Within DFT-PBE, tetragonal Cs₂NaAgF₆ (space group #139) (remark: doubtful: the cell and its end members may not have kept one structure) is found to have an energy of mixing from CsAgF3 and CsNaF3 in the I4/mcm structure of -137.5 meV/atom.